Computed values

Task: estimate the optB88-vdW result for a neutral vacant vanadium site (site 1 of 7) in orthorhombic V$_{13}$Pd$_{3}$ (Amm2, #38) (32-site supercell, μ_V at the V-rich limit) (remark: doubtful: it includes the strain energy of another functional's geometry).
Answer: E$_{f}$ 2.2 eV

Q: What does r2SCAN give for neutral tin on the aluminum site in monoclinic Hf$_{5}$AlSn$_{2}$ (C2/c, #15) (vs. pure elements, 32 atoms/cell)?
A: The E$_{f}$ is 0.0 eV.

Task: estimate the r2SCAN+rVV10 result for a neutral vacant chlorine site in cubic Fr$_{2}$NaFeCl$_{6}$ (Fm$\bar{3}$m, #225) (vs. pure elements, 30 atoms/cell) (remark: doubtful: it includes the strain energy of another functional's geometry).
Answer: E$_{f}$ 2.0 eV

Task: estimate the r2SCAN result for a neutral vacant selenium site (site 7 of 7) in trigonal Cd$_{4}$Zn$_{4}$SSe$_{7}$ (P3m1, #156) (vs. pure elements, 48 atoms/cell).
Answer: E$_{f}$ 3.8 eV